r²SCAN run on CdGaSbTe (space group R3m, No. 160) finished: Te rms vibrational amplitude per axis at 0 K = 4.2 pm, Te rms vibrational amplitude per axis at 300 K = 12.8 pm
r²SCAN run on ZrGeO4 (space group I41/a) finished: O rms vibrational amplitude per axis at 0 K = 5.2 pm, O rms vibrational amplitude per axis at 300 K = 7.0 pm, Ge rms vibrational amplitude per axis at 0 K = 3.3 pm, Ge rms vibrational amplitude per axis at 300 K = 5.6 pm, Zr rms vibrational amplitude per axis at 0 K = 3.1 pm, Zr rms vibrational amplitude per axis at 300 K = 5.4 pm